{"formula": "EtOH adsorbed on TiN(111), with a full layer of O in the places of the next N", "case": "coverage 1.08 per nm², intact", "xc": "vdW-DF2", "remark": "the slab relaxes otherwise than in r2SCAN+rVV10; an idealized termination", "shortest bond from adsorbate O to surface Ti [Å]": 2.11}
{"formula": "lone Li atom on free-standing graphene with a 4-vacancy cluster comprising one C site and its three adjacent sites", "xc": "r2SCAN+rVV10", "remark": "this method missed its lab check", "binding energy (at its deepest site, against the free atom, positive if bound) [eV]": 2.90, "energy relative to the free atom (at the transition state for passing through) [eV]": -2.81, "energy relative to bulk Li (at its deepest site) [eV]": -1.28, "energy relative to bulk Li (at the transition state for passing through) [eV]": -1.19, "energy relative to an adatom on the pristine sheet (at its deepest site) [eV]": -1.51, "energy relative to an adatom on the pristine sheet (at the transition state for passing through) [eV]": -1.43}
{"formula": "freestanding (100)-oriented Hf0.5Zr0.5O2 thin film 4 cation layers thick, cut from the ferroelectric orthorhombic Pca2_1 phase", "case": "polar axis c, Hf and Zr in alternate planes, with 2 H2O taken up on each face per 26 Å² cell", "xc": "one-shot HSE06 on r2SCAN+rVV10 orbitals and geometries", "remark": "not checked against measurements; sensitive to the arrangement of H; the k-mesh can miss a band edge", "ionisation energy (polarization's positive face) [eV]": 6.93, "ionisation energy (polarization's negative face) [eV]": 7.24, "electron affinity (polarization's positive face) [eV]": 1.10, "electron affinity (polarization's negative face) [eV]": 1.41, "theoretical band gap (counting any surface states) [eV]": 5.82}
{"formula": "Mo3Al", "sg": "Pm-3n", "case": "random vacancies on the Mo sublattice, 3.1 per 100 lattice sites, or 4% of the Mo sites", "xc": "GGA-PBEsol", "shortest distance from Al to the nearest Al [Å]": 4.04, "shortest distance from Al to the nearest Mo [Å]": 2.63, "shortest distance from Mo to the nearest Mo [Å]": 2.40}